CdHg₆Te₇ (P1), neutral Hg vacancy (site 2 of 6), 28 atoms/cell by AM05 -> computed highest occupied to lowest unoccupied eigenvalue gap 0.000 eV
Cu2HgSnTe4 (I-42m), Cd substituting for Cu, 1 in 8 by r2SCAN -> computed highest occupied to lowest unoccupied eigenvalue gap 0.000 eV